First-principles data

the aqueous [Ag(CN)₃]²⁻ ion (trigonal planar, singlet, ligand bound by 3 C; ligand, in any protonation state: cyanide) was studied in B3LYP-D4/C-PCM with no outer waters, where its shortest Ag–C bond distance to the ligand equals 2.177 Å and its longest bond length from Ag to the ligand's C equals 2.182 Å.